La<sub>2</sub>CoIn<sub>8</sub> [P4/mmm] | PBEsol | density of states within about 0.4 eV of the Fermi level: 0.468 states/eV per atom
C<sub>12</sub>H<sub>12</sub>Br<sub>4</sub>CuN<sub>2</sub> [P-1] | MVS (remark: doubtful: a missing or small moment may come from starting with too little spin, or none) | density of states within about 0.4 eV of the Fermi level: 0.083 states/eV per atom
Ba<sub>3</sub>Fe<sub>2</sub>PbO<sub>9</sub> [P-3m1] | HSE06 (remark: not the ground state) | density of states within about 0.4 eV of the Fermi level: 0.080 states/eV per atom | spin polarisation near the Fermi level: 95.48 % | largest spin moment on one atom: 3.693 μB
SrTiNiAs2 [I-4m2] | PBEsol | density of states within about 0.4 eV of the Fermi level: 0.407 states/eV per atom
ordered La<sub>4</sub>PtSeTe<sub>0.5</sub>S<sub>1.5</sub> [C2/m] | r2SCAN | density of states within about 0.4 eV of the Fermi level: 0.668 states/eV per atom
HfTiCo2B6 [C2/m] | HSE06 | density of states within about 0.4 eV of the Fermi level: 0.131 states/eV per atom
Ni5In2 [Cccm], -3% biaxial strain in the (001) plane | PBEsol | density of states within about 0.4 eV of the Fermi level: 0.916 states/eV per atom | energy relative to the unstrained cell: 19.68 meV/atom | mean in-plane stress, positive in tension: -8.012 GPa
MgIr<sub>2</sub>C<sub>6</sub> [Cmmm] | PBEsol | density of states within about 0.4 eV of the Fermi level: 0.588 states/eV per atom
Mn<sub>3</sub>ZnC<sub>2</sub> [P6<sub>3</sub>/mmc], magnetic moments reversed on every other (11-20) plane | AM05 | density of states within about 0.4 eV of the Fermi level: 0.860 states/eV per atom | largest spin moment on one atom: 1.709 μB
Pd<sub>9</sub>CuSn<sub>2</sub> [P4/mmm], -2% uniaxial deformation along [110] | PBEsol | density of states within about 0.4 eV of the Fermi level: 0.792 states/eV per atom | energy relative to the unstrained cell: 2.779 meV/atom | uniaxial stress, positive in tension: -3.111 GPa
CoNiCu<sub>9</sub>Al [P3m1] | BLYP | density of states within about 0.4 eV of the Fermi level: 0.585 states/eV per atom | spin polarisation near the Fermi level: -34.57 % | largest spin moment on one atom: 1.257 μB
Ti<sub>2</sub>Ru<sub>2</sub>CoCuAl<sub>2</sub> [P-4m2], P-4m2 chemical order, 33% hetero-pairs | HSE06 | density of states within about 0.4 eV of the Fermi level: 0.268 states/eV per atom
Ta12RhAuSb2 [Pmm2], +1.6% biaxial strain in the (001) plane, other dimensions held | HSE06 | density of states within about 0.4 eV of the Fermi level: 0.589 states/eV per atom | energy relative to the unstrained cell: 14.42 meV/atom | mean in-plane stress, positive in tension: 7.761 GPa
Ta11Cr [Cmmm], at 12 GPa | mBEEF | density of states within about 0.4 eV of the Fermi level: 1.192 states/eV per atom
Pt<sub>3</sub>PdSe<sub>8</sub> [C2/m] | rev-vdW-DF2 | density of states within about 0.4 eV of the Fermi level: 0.224 states/eV per atom | energy relative to the R-3m order: 1.033 meV/atom
CoAu2Ni3Si6 [P4mm] | TPSS | density of states within about 0.4 eV of the Fermi level: 0.354 states/eV per atom
In<sub>4</sub>Ga<sub>2</sub>N<sub>3</sub>As<sub>3</sub> [P-4m2] | PBEsol | density of states within about 0.4 eV of the Fermi level: 0.184 states/eV per atom
VWIr<sub>10</sub> [Imm2] | PBEsol | density of states within about 0.4 eV of the Fermi level: 0.830 states/eV per atom
CeCuHf2N4 [Cmcm], +2.4% biaxial strain in the (001) plane | HSE06 | density of states within about 0.4 eV of the Fermi level: 0.098 states/eV per atom | spin polarisation near the Fermi level: 58.54 % | largest spin moment on one atom: 0.841 μB
Sc<sub>6</sub>Co<sub>3</sub>AsP<sub>2</sub> [C2] | BEEF-vdW | density of states within about 0.4 eV of the Fermi level: 0.733 states/eV per atom
W<sub>2</sub>Au<sub>10</sub>Zn<sub>3</sub>Pd [Amm2], (001) biaxial strain, ε = -1.5% | BEEF-vdW | density of states within about 0.4 eV of the Fermi level: 0.504 states/eV per atom
Ti<sub>6</sub>Co<sub>5</sub>Ir [Immm], +1% uniaxial deformation along [010] | r2SCAN | density of states within about 0.4 eV of the Fermi level: 0.640 states/eV per atom | spin polarisation near the Fermi level: 65.03 % | largest spin moment on one atom: 1.473 μB | energy relative to the unstrained cell: 0.886 meV/atom | uniaxial stress, positive in tension: 2.067 GPa
HfZr<sub>2</sub>TaSe<sub>8</sub> [P2/m], +1.6% uniaxial deformation along [100] | r2SCAN+D3(BJ) | density of states within about 0.4 eV of the Fermi level: 0.304 states/eV per atom | energy relative to the unstrained cell: 2.254 meV/atom | uniaxial stress, positive in tension: 1.871 GPa
In4Sn4BiSb3 [P3m1] | PBEsol | density of states within about 0.4 eV of the Fermi level: 0.427 states/eV per atom